Computed values

Q: What does PBEsol give for LaAlO<sub>3</sub> (Imma)?
A: The shear modulus (VRH average) is 86.19 GPa, the Young's modulus (Voigt–Reuss–Hill average) is 225.4 GPa, the Hill-averaged Poisson ratio is 0.307, the polycrystalline P-wave velocity is 6.862 km/s and the isotropic aggregate V<sub>S</sub> is 3.619 km/s.

Q: What does PET-MAD-S 1.6 (machine-learned potential) give for Ag4Ga4S6TeSe (P1)?
A: The shear modulus (VRH average) is 16.94 GPa, the Young's modulus (Voigt–Reuss–Hill average) is 46.03 GPa, the Hill-averaged Poisson ratio is 0.359, the polycrystalline P-wave velocity is 3.912 km/s, the isotropic aggregate V<sub>S</sub> is 1.835 km/s and the elastic Debye temperature θ<sub>D</sub> is 216.6 K.

Task: estimate the PET-OMat-S (machine-learned potential) result for Mn<sub>5</sub>Zn (Cmmm).
Answer: shear modulus (VRH average) 51.58 GPa, Young's modulus (Voigt–Reuss–Hill average) 122.9 GPa, Hill-averaged Poisson ratio 0.191, polycrystalline P-wave velocity 4.126 km/s, isotropic aggregate V<sub>S</sub> 2.549 km/s and elastic Debye temperature θ<sub>D</sub> 367.1 K

Task: estimate the SevenNet-0 (machine-learned potential) result for TaMoIr<sub>2</sub>Co<sub>4</sub> (Amm2).
Answer: shear modulus (VRH average) 52.72 GPa, Young's modulus (Voigt–Reuss–Hill average) 146.8 GPa, Hill-averaged Poisson ratio 0.392, polycrystalline P-wave velocity 4.563 km/s, isotropic aggregate V<sub>S</sub> 1.923 km/s and elastic Debye temperature θ<sub>D</sub> 274.9 K

Task: estimate the SevenNet-0 (machine-learned potential) result for EuCu<sub>4</sub>P<sub>3</sub> (P4/mmm).
Answer: shear modulus (VRH average) 29.35 GPa, Young's modulus (Voigt–Reuss–Hill average) 78.86 GPa, single-crystal elastic constant C11 140.3 GPa, single-crystal elastic constant C12 49.65 GPa, single-crystal elastic constant C13 69.26 GPa and single-crystal elastic constant C33 100.8 GPa

Q: What does Stillinger-Weber (force field) give for Hg8Se3Te5 (P3m1)?
A: The shear modulus (VRH average) is 15.67 GPa, the Young's modulus (Voigt–Reuss–Hill average) is 42.16 GPa, the single-crystal elastic constant C11 is 67.60 GPa, the single-crystal elastic constant C12 is 36.19 GPa, the single-crystal elastic constant C13 is 32.60 GPa and the single-crystal elastic constant C33 is 70.77 GPa.

Q: What does PET-OMAD-S (machine-learned potential) give for Li3BiSe4 (Cmmm)?
A: The shear modulus (VRH average) is 23.77 GPa, the Young's modulus (Voigt–Reuss–Hill average) is 61.00 GPa, the Hill-averaged Poisson ratio is 0.283, the polycrystalline P-wave velocity is 3.750 km/s, the isotropic aggregate V<sub>S</sub> is 2.062 km/s and the elastic Debye temperature θ<sub>D</sub> is 251.0 K.

Task: estimate the HSE06 result for TaTe<sub>3</sub>Se (Ama2).
Answer: shear modulus (VRH average) 28.23 GPa, Young's modulus (Voigt–Reuss–Hill average) 69.62 GPa, Hill-averaged Poisson ratio 0.233, polycrystalline P-wave velocity 3.242 km/s, isotropic aggregate V<sub>S</sub> 1.913 km/s and elastic Debye temperature θ<sub>D</sub> 208.6 K

Q: What does MACE-MPA-0 (machine-learned potential) give for Mn<sub>2</sub>AgSnSe<sub>4</sub> (I-42m)?
A: The shear modulus (VRH average) is 6.66 GPa, the Young's modulus (Voigt–Reuss–Hill average) is 18.92 GPa, the Hill-averaged Poisson ratio is 0.420, the polycrystalline P-wave velocity is 3.154 km/s, the isotropic aggregate V<sub>S</sub> is 1.172 km/s and the elastic Debye temperature θ<sub>D</sub> is 130.6 K.

Q: What does MACE-MPA-0 (machine-learned potential) give for LaPtPO (P4/nmm) (remark: doubtful: it relaxed to a cell whose proportions differ from the given one's by over 8%)?
A: The shear modulus (VRH average) is 36.34 GPa, the Young's modulus (Voigt–Reuss–Hill average) is 97.70 GPa, the single-crystal elastic constant C11 is 179.1 GPa, the single-crystal elastic constant C12 is 69.01 GPa, the single-crystal elastic constant C13 is 74.83 GPa and the single-crystal elastic constant C33 is 148.9 GPa.

Q: What does PET-OMAD-S (machine-learned potential) give for ZrV2C2 (R-3m)?
A: The shear modulus (VRH average) is 82.87 GPa, the Young's modulus (Voigt–Reuss–Hill average) is 217.1 GPa, the single-crystal elastic constant C11 is 407.7 GPa, the single-crystal elastic constant C12 is 101.3 GPa, the single-crystal elastic constant C13 is 103.6 GPa and the single-crystal elastic constant C33 is 294.8 GPa.

Q: What does PET-OMat-S (machine-learned potential) give for Mn<sub>4</sub>FeCoAl<sub>6</sub> (Amm2)?
A: The shear modulus (VRH average) is 60.55 GPa, the Young's modulus (Voigt–Reuss–Hill average) is 159.7 GPa, the Hill-averaged Poisson ratio is 0.318, the polycrystalline P-wave velocity is 6.409 km/s, the isotropic aggregate V<sub>S</sub> is 3.308 km/s and the elastic Debye temperature θ<sub>D</sub> is 476.2 K.

Task: estimate the r2SCAN result for CsHg<sub>2</sub>TlTe<sub>4</sub> (I222).
Answer: shear modulus (VRH average) 6.32 GPa, Young's modulus (Voigt–Reuss–Hill average) 16.06 GPa, Hill-averaged Poisson ratio 0.270, polycrystalline P-wave velocity 1.810 km/s and isotropic aggregate V<sub>S</sub> 1.016 km/s

Q: What does PET-OMat-S (machine-learned potential) give for FeCo<sub>3</sub>Ni<sub>3</sub> (I4mm)?
A: The shear modulus (VRH average) is 88.56 GPa, the Young's modulus (Voigt–Reuss–Hill average) is 226.5 GPa, the single-crystal elastic constant C11 is 330.3 GPa, the single-crystal elastic constant C12 is 48.51 GPa, the single-crystal elastic constant C13 is 131.4 GPa and the single-crystal elastic constant C33 is 251.6 GPa.

Q: What does PET-OMat-S (machine-learned potential) give for InPd<sub>6</sub>Te (P4/mmm)?
A: The shear modulus (VRH average) is 33.68 GPa, the Young's modulus (Voigt–Reuss–Hill average) is 93.42 GPa, the single-crystal elastic constant C11 is 168.1 GPa, the single-crystal elastic constant C12 is 124.5 GPa, the single-crystal elastic constant C13 is 121.3 GPa and the single-crystal elastic constant C33 is 168.2 GPa.

Task: estimate the PET-OMat-S (machine-learned potential) result for WPt<sub>6</sub>Ga (P4/mmm).
Answer: shear modulus (VRH average) 71.18 GPa, Young's modulus (Voigt–Reuss–Hill average) 193.1 GPa, single-crystal elastic constant C11 312.8 GPa, single-crystal elastic constant C12 179.6 GPa, single-crystal elastic constant C13 185.2 GPa and single-crystal elastic constant C33 297.0 GPa